DFT results

Q: What does hybrid DFT (HSE06) give for Cs2SnPbBr6 (space group P4/m, no. 83)?
A: The formation energy referenced to the P4/mbm phases of CsPbBr3 and CsSnBr3 is 1.896 meV/atom.

Task: estimate the TPSS result for Cs4Sn3PbBr12 (space group I4/m, no. 87) (remark: doubtful: it includes the strain energy of another functional's geometry).
Answer: formation energy referenced to the P4/mbm phases of CsPbBr3 and CsSnBr3 1.026 meV/atom